| formula | space group | case | functional | remark | result |
|---|---|---|---|---|---|
| zinc-blende gallium monophosphide | - | Zr dopant on a Ga site, charge +1, atom: P with 4 Ga at 2.36 to 2.37 Å, 4.5 Å from the defect | HSE06 ΔSCF on r²SCAN geometries | such values missed their lab check, which had only other elements; one k-point can split like atoms by about 0.3 eV | P 2p binding energy shift with respect to the pristine bulk 0.29 eV |
| zinc-blende InP | F-43m | Ta on In's site, charge +2, atom: P with 1 Ta at 2.40 Å and 3 In at 2.65 Å, 2.4 Å from the defect | HSE06 ΔSCF on r²SCAN geometries | such values missed their lab check, which had only other elements; one k-point can split like atoms by about 0.3 eV | P 2p binding energy shift with respect to the pristine bulk 0.70 eV |
| diamond-cubic Ge | Fd-3m | In on Ge's site next to P on Ge's site, at the measured lattice, charge 0, atom: P with 3 Ge at 2.39 Å and 1 In at 2.56 Å, part of the defect | PBEsol ΔSCF on r²SCAN geometries | such values missed their lab check, which had only other elements; one k-point can split like atoms by about 0.3 eV; less sure, as charge may have moved towards the hole | P 2p BE shift referenced to the phosphorus-on-germanium defect with charge +1 -0.55 eV |